Calculations on Ta2RuCo5 [Cmmm] with DFT (r2SCAN) yield a θ_D from the mean sound velocity of 482.5 K.
Calculations on Hf3Ti2C2N3 [Imm2] with DFT (PBEsol) yield a θ_D from the mean sound velocity of 627.4 K.
With SevenNet-0 (machine-learned potential), we obtain for monoclinic In5P4Sb [Cm] a θ_D from the mean sound velocity of 229.5 K.
Calculations on monoclinic Au2Pd7 [C2/m] with DFT (r2SCAN) yield a θ_D from the mean sound velocity of 237.6 K.